Crystal & Symmetry & Case & Functional & Remark & ΔE_sub [eV] \\
\hline
Zr5ZnSn3 & P63/mcm, No. 193 & Au-on-Zn substitution (Au_Zn), 1/4 substitution & hybrid DFT (HSE06) & - & -0.04 \\
Cd2HgS2Se & Imm2, No. 44 & Cl-on-Se substitution (Cl_Se), 1/5 substitution & hybrid DFT (HSE06) & doubtful: it includes the strain energy of another functional's geometry & 0.32 \\
CdCN2 & R-3m, No. 166 & Fe-on-Cd substitution (Fe_Cd), 1/13 substitution & r²SCAN+rVV10 & doubtful: the run may have ended in a false, metastable or unconverged electronic or spin state & 0.71 \\
β′-MoO3 & - & La-on-Mo substitution (La_Mo) (site 2 of 2), 1/8 substitution & hybrid DFT (HSE06) & doubtful: it includes the strain energy of another functional's geometry & 2.77 \\
MgZnSe2 & Pmc21 & As substituting for Se (site 2 of 2), 1 in 16 & DFT (r2SCAN) & - & 2.60 \\
La7Ni16 & Fmm2, No. 42 & Pt-on-Ni substitution (Pt_Ni) (6-fold site), 1/32 substitution & MS-PBEl & doubtful: it includes the strain energy of another functional's geometry & -1.38 \\
TiV7 & R-3m, No. 166 & Mo-on-Ti substitution (Mo_Ti), 1/4 substitution & SOGGA & doubtful: it includes the strain energy of another functional's geometry & -0.65 \\
ordered GaSe0.5S0.5 & R3m, No. 160 & Sb-on-S substitution (Sb_S), 1/7 substitution & PET-MAD-S 1.6 (machine-learned potential) & doubtful: it includes the strain energy of another functional's geometry & 1.96 \\
WMoSi3C5 & R3m, No. 160 & P-on-C substitution (P_C) (next to 1 Mo and 3 Si), 1/20 substitution & hybrid DFT (HSE06) & doubtful: it includes the strain energy of another functional's geometry & 0.20 \\
Lu3Al5O12 & Ia-3d, No. 230 & Ti-on-Lu substitution (Ti_Lu), 1/12 substitution & AM05 & doubtful: it includes the strain energy of another functional's geometry & 2.97 \\
LaCr4Cu3O12 & Im-3, No. 204 & Cl-on-O substitution (Cl_O), 1/24 substitution & DFT (r2SCAN) & doubtful & 2.53 \\
Na2CdSnS4 & I-4, No. 82 & Ca-on-Na substitution (Ca_Na) (site 2 of 2), 1/8 substitution & DFT (r2SCAN) & - & -0.51 \\
Ti3ZnAl & C2/c, No. 15 & In-on-Al substitution (In_Al), 1/6 substitution & DFT (PBEsol) & - & 0.35 \\
Ca2BiO4 & I41/amd & Mo substituting for Bi, 1 in 4 & DFT (r2SCAN) & - & -5.37 \\
Ga5AlAs2Sb4 & Pmm2, No. 25 & Sn-on-Sb substitution (Sn_Sb) (site 4 of 4), 1/8 substitution & r²SCAN+rVV10 & doubtful & 0.89 \\
Ti2Ni2Ag & P4/mbm, No. 127 & Nb-on-Ti substitution (Nb_Ti), 1/12 substitution & PET-OMAD-S (machine-learned potential) & - & 0.66 \\
Cu2ZnGeTe4 & I-4, No. 82 & In-on-Ge substitution (In_Ge), 1/5 substitution & DFT (PBEsol) & doubtful & -0.58 \\
HgPo & P3121, No. 152 & Al-on-Hg substitution (Al_Hg), 1/12 substitution & DFT (LDA) & doubtful & -0.11 \\
Ca6S5 & C2/m, No. 12 & Sb-on-S substitution (Sb_S) (site 3 of 3), 1/15 substitution & DFT (LDA) & doubtful: it includes the strain energy of another functional's geometry & 3.40 \\
In6GaTe4Se3 & Cm, No. 8 & P-on-Se substitution (P_Se) (site 3 of 3), 1/9 substitution & DFT (r2SCAN) & doubtful: it includes the strain energy of another functional's geometry & 0.80 \\
Mg2HfZrN4 & P2/m & Bi substituting for Zr, 1 in 4 & DFT (r2SCAN) & - & 7.98 \\
Cu2In & Fd-3m, No. 227 & Ga-on-In substitution (Ga_In), 1/8 substitution & hybrid DFT (HSE06) & - & 0.22 \\
TiS & P-6m2, No. 187 & Cu-on-Ti substitution (Cu_Ti), 1/18 substitution & SG4 & doubtful: it includes the strain energy of another functional's geometry & 3.69 \\
TaFe4Zn & F-43m, No. 216 & Zr-on-Ta substitution (Zr_Ta), 1/4 substitution & DFT (LDA) & - & -0.33 \\